Compound  Space group  Case  Method  Remark  Result
D022 VNi3  I4/mmm  -  r2SCAN meta-GGA  -  density of states within about 0.4 eV of the Fermi level 0.762 states/eV per atom
ordered Mo₀.₅W₀.₅Te₂  C2/m  antimony dopant on a molybdenum site (SbMo), 1 out of 4  rVV10  -  calculated gap between filled and empty levels 0.000 eV
PbCdSe2  Pmn21  -  DFT (PBEsol)  without LO-TO splitting  highest zone-center phonon 167 cm-1
(110)-oriented rock salt TaC surface  Fm3̄m  film thickness 7.9 Å  DFT (PBE)  -  density of states within about 0.2 eV of the Fermi level 0.439 states/eV per atom
monoclinic ZrO2  P21/c  (010) surface, 5.2 Å film  DFT-LDA  -  mean distance to the nearest neighbour 1.967 Å; distance between the film's outermost nuclei 4.141 Å; shortest distance between two atoms 1.917 Å
Hf2Zr2N3  R3m  neutral Hf vacancy (3-fold site), under -0.8% of biaxial strain in the (0001) plane (on the ordered crystal's own axes), 28-atom cell, from the pure elements  DFT (PBEsol)  doubtful: it includes the strain energy of another functional's geometry  formation energy 3.24 eV
(101̄0)-oriented ordered Cd₀.₅Zn₀.₅S surface  P6₃mc  film thickness 10.4 Å  HSE06 hybrid DFT  -  calculated band gap 2.21 eV
zinc blende Si₀.₅Ge₀.₅  -  -  GFN1-xTB (tight binding)  -  bulk modulus 76 GPa
Pd₃Pt₂NiGe₃  Pm  -  r2SCAN meta-GGA  -  mean distance from Ge to its 9 nearest neighbours 2.576 Å
SnPbS₂  P4/mmm  -  WC  doubtful: it includes the strain energy of another functional's geometry  energy of mixing from PbS and SnS in the Fm-3m structure 7.914 meV/atom
α-BeI₂  Ibam  boron dopant on a beryllium site (BBe), x_B = 25%  r2SCAN+D3(BJ)  -  largest spin moment on one atom 0.130 μB
MoP  P-6m2  (11-20) surface, 9.7 Å film  DFT (PBE)  -  work function 4.56 eV
(112̄0)-oriented InScNP surface  R3m  film thickness 7.5 Å  HSE06 hybrid DFT  -  ionization potential 5.28 eV
SrVN₂  P2₁/c  -  DFT (PBEsol)  -  lattice constant a 6.272 Å; lattice constant b 7.289 Å; lattice constant c 5.573 Å; density 4.764 g/cm³; mean distance to the nearest neighbour 1.994 Å; β of the conventional cell 114.3 °
ordered Pt₂Ge₀.₂₅Si₀.₇₅  C2/m  gallium dopant on a silicon site (GaSi) (site 1 of 2), x_Ga = 16.7%  DFT (PBEsol)  -  density of states within about 0.4 eV of the Fermi level 0.287 states/eV per atom
(110)-oriented YAgIn surface  I4mm  film thickness 9.9 Å  DFT (PBE)  -  work function 3.51 eV
Li₂TaNbO₆  Amm2  -  DFT (PBE)  -  calculated smallest direct gap 3.374 eV
(112̄0)-oriented ordered Cd₀.₅Hg₀.₅Te surface  R3m  film thickness 7.0 Å  r2SCAN meta-GGA  -  surface energy 0.23 J/m2
GeSi2N4  Cc  -  DFT (PBE)  -  calculated widest gap near the Fermi level 3.218 eV; calculated gap between filled and empty levels 3.218 eV
ordered Ge₀.₂₅Si₀.₇₅  R3m  (0001) biaxial strain ε = +1.5% (a {111} plane of the underlying cubic structure)  DFT (PBEsol)  -  calculated widest gap near the Fermi level 0.442 eV; calculated gap between filled and empty levels 0.442 eV
ordered KBr₀.₅Cl₀.₅  P4/mmm  neutral bromine vacancy (VBr), supercell size: 32 atoms  DFT (PBE)  -  calculated widest gap near the Fermi level 3.623 eV; calculated gap between filled and empty levels 0.185 eV
AuCu3-type YIn₃  Pm3̄m  neutral indium vacancy (VIn), supercell size: 32 atoms  DFT (PBE)  doubtful  density of states within about 0.4 eV of the Fermi level 0.457 states/eV per atom
ordered SnS₁.₅Se₀.₅  Pm  -  r2SCAN+rVV10  doubtful  hole mass (harmonic mean over directions) 0.736 m_e
Hf2ZrSnO8  Immm  -  DFT-LDA  doubtful: it includes the strain energy of another functional's geometry  formation energy -3.35 eV/atom
ZnSiO₃  Ibam  -  DFT (PBEsol)  -  static dielectric constant 5.6
In₃Ga₃TeSe₅  Pm  -  DFT (PBE)  -  volume 24.8 Å³/atom
WGeSi  -  (110)-oriented film, thickness ≈ 14 Å, Pt substituted for the outermost Ge  DFT (PBE)  -  density of states at the Fermi level 0.441 states/eV per atom
(001)-oriented AgAl₃ surface  P2/c  film thickness 12.1 Å  DFT (PBE)  -  mean distance to the nearest neighbour 2.826 Å; distance between the film's outermost nuclei 9.467 Å; shortest distance between two atoms 2.798 Å
ordered Mg₀.₅Hg₀.₅S  P4̄m2  -  HSEsol  -  calculated widest gap near the Fermi level 1.992 eV; calculated gap between filled and empty levels 1.992 eV
WS₂  -  neutral tungsten vacancy (VW) in a sheet, 36-atom supercell, W-rich conditions  DFT-LDA  -  formation energy 7.26 eV
ordered WS₁.₅Se₀.₅  Pmn2₁  two-dimensional crystal, 3 monolayers  DFT-LDA  doubtful  electron affinity 5.04 eV
HfTa₂Nb₃N₆  Pm  -  optB88-vdW  -  density of states within about 0.4 eV of the Fermi level 0.280 states/eV per atom